Calculated properties

* wurtzite GaN in P6<sub>3</sub>mc, no. 186, Be replacing Ga (Be<sub>Ga</sub>), charge 0, spin 1/2, about C3v symmetry, nucleus: N with 1 Be at 1.71 Å and 3 Ga at 1.95 to 1.97 Å, 3.31 Å from the atom with the most spin, mean of 3 alike: HSE06 hybrid DFT PAW-sphere p spin population of the atom 0.014 electrons